Within SCAN, AlB2-type zirconium diboride (under +1.5% shear between [0001] and [11̄00]) is found to have a near-Fermi-level density of states (DOS, window half-width ≈ 0.2 eV) of 0.105 states/eV per atom, an elastic strain energy of 1.856 meV/atom and a shear stress of 3.891 GPa. Within WC, Sc3Al2N5 (space group R-3m) (+3% biaxial strain in the (0001) plane) is found to have a calculated Eg of 0.4 eV. Within AM05, Ge₂AlTaO₆ (space group R3̄m) is found to have an electron effective mass m* of 0.51 mₑ. Within MACE-MPA-0 (machine-learned potential), Ba4N2HI (space group R-3m) is found to have a V/N of 29 Å^3/atom. B₂Cl₃I₃ (space group P6̄) (under 0.5 GPa) was studied in optPBE-vdW (remark: without LO-TO splitting), where its highest optical phonon frequency at Γ equals 885 cm-1. NiNbTa₂ (space group P4/mmm) was studied in r2SCAN (remark: without LO-TO splitting), where its highest optical phonon frequency at Γ equals 234 cm-1. Within HSE06, Al₄InN₂As₃ (space group R3m) (remark: doubtful: it includes the strain energy of another functional's geometry) is found to have an E_form of -0.3 eV/atom. Within PET-MAD-S 1.6 (machine-learned potential), GaHg₂AgSe₂S₂ (space group Cm) (remark: without LO-TO splitting) is found to have a highest optical phonon frequency at Γ of 332 cm-1.